First-principles data

transition-state theory on RPBE//r2SCAN+rVV10 gives the reaction O-H* + O-SiHMe2* → (O)2SiMe2* + H2 (later ligand exchange; following O-H* + SiH2Me2 → O-SiHMe2* + H2; the grafted Si is bonded to one O of the surface) on amorphous SiO2 with 4.1 OH per nm² (1.45 nm² cell) (remark: r2SCAN+rVV10 missed its lab check on barriers; one patch of a glass that a learned potential made) a log10 of the rate constant of crossing the barrier in s⁻¹ (100 °C) of -10.7, a log10 of the rate constant of crossing the barrier in s⁻¹ (200 °C) of -6.1, a log10 of the rate constant of crossing the barrier in s⁻¹ (300 °C) of -3.1 and a log10 of the rate constant of crossing the barrier in s⁻¹ (400 °C) of -1.0.
transition-state theory on r2SCAN+rVV10 gives the reaction SH* → S* + H* (decomposition of an adsorbed fragment; the group's H moves to a surface Ge atom that is two bonds from its site, and its S atom bonds to a surface Ge atom that is bonded to its site) at the two atoms of one dimer (Ge-SH and Ge-H) on otherwise clean Ge(001)-2×1 (2.56 nm² cell) (remark: this method missed its lab check on barriers; may be too high, as neighbouring dimers tilt alike at a saddle) a log10 of the rate constant of crossing the barrier in s⁻¹ (300 °C) of 2.9, a log10 of the rate constant of crossing the barrier in s⁻¹ (400 °C) of 4.3 and a log10 of the rate constant of crossing the barrier in s⁻¹ (500 °C) of 5.3.